[hybrid DFT (HSE06)] Cl_O in a stack of (010)-oriented m-HfO2 between (001)-oriented TiN electrodes, in monoclinic HfO2, 10.3 Å from the outermost electrode layer at interface 1, site with 3 Hf nearest neighbours, areal density 9.4×10¹³ cm⁻² (remark: one site in one model; not checked against measurements): E_f at the electrode's E_F (Cl2 and O2 molecule references) = 5.96 eV
[DFT (r2SCAN)] interstitial F in a stack of monoclinic ZrO2(010) between TiN(001) electrodes with 5.5 more O per nm², 2.1 Å from the electrode's outer plane at interface 1, 9.2×10¹³ per cm² (remark: one site in one model; includes a wider rearrangement of the stack; not checked against measurements): defect formation energy at the electrode Fermi level, referenced to F2 molecules = -3.07 eV